Simulation summary

Formula  Space group  Case  Functional  Remark  Result
Mg₂ZnCdTe₄  I-4  -  DFT (PBEsol)  -  effective mass of electrons 0.13 m₀
Ti₂MnFe  Fm-3m  -  PBEsol+DMFT  -  maximum PM-phase persistent d-shell moment 0.400 Bohr magnetons; instantaneous d-shell moment (maximum over sites) 1.908 Bohr magnetons; quasiparticle mass enhancement 1.387
Sr₄CaZn  P4/mmm  -  HSE06 hybrid DFT  -  DOS within ~0.2 eV of EF 0.928 states/eV per atom
Fe₃Ni₄Pd  Cmmm  -  EAM (force field)  -  modulus of rigidity (Hill average) 49.16 GPa; VRH-averaged elastic modulus E 132.5 GPa; frequency of the highest optical mode at Γ in the computed cell 291.2 cm⁻¹; alloy formation enthalpy from the Cmmm parent compounds Fe₃Pd₅ and Fe₃Ni₅ 21.02 meV per atom; ν (Hill average) 0.348; longitudinal sound velocity vl (polycrystalline) 4.842 km s⁻¹
Ti₃Rh₆Fe₂Co  C2/m  -  PBEsol+DMFT  -  maximum PM-phase persistent d-shell moment 2.007 Bohr magnetons; instantaneous d-shell moment (maximum over sites) 2.458 Bohr magnetons
Hf₃Zr₂Ti₂N₇  C2/m  -  r²SCAN+SOC  -  formation energy from the elements -1.89 eV atom⁻¹
MgTi4InN2  P-6m2  -  DFT (PBEsol)  without LO-TO splitting  highest optical phonon frequency at Γ 607 cm⁻¹
Sr₂Au₂Bi  -  thin (110)-oriented layer, ≈14-Å-thick layer with the outermost Sr substituted by Ba, indices in the ordered crystal's lattice basis  HSE06 hybrid DFT  doubtful  electron work function 1.90 eV
In₄AlN₅  I-4m2  point defect O_{N} (site 3 of 3), site fraction 1/25  DFT (PBEsol)  -  ΔE_sub -2.44 eV
YbSi₃  I4/mmm  neutral point defect Bᵢ, supercell of 64 atoms  r²SCAN+D3(BJ)  -  DOS within ~0.4 eV of EF 0.754 states/eV per atom
InB3N4  P3m1  (11-20) surface, 6.9 Å film  HSE12s  doubtful: this k-mesh is coarse for a metal  CBM depth below vacuum 4.20 eV
Sr₃Zn₃Al  P-1  -  HISS  -  DOS within ~0.4 eV of EF 0.547 states/eV per atom